{"compound": "monoclinic BeHgTe3Zn", "space_group": "Cm", "system": "(010)-oriented surface, film thickness 6.4 Å", "method": "PBE+D3(BJ)", "calculated E_g (direct) [eV]": 1.648}
{"compound": "rhombohedral AlBiInSb", "space_group": "R3m", "system": "(11-20)-oriented surface, film thickness 9.2 Å", "method": "WC", "ionization potential [eV]": 4.6}
{"compound": "triclinic Cd8Hg3S2Se10Zn", "space_group": "P1", "method": "PBE", "formation energy from the elements [eV per atom]": -0.5}
{"compound": "monoclinic HfS8Ti2Zr", "space_group": "P2", "method": "WC", "E_mix (ref. ZrTiS4 and HfTiS4, both P21212) [meV/atom]": 0.284}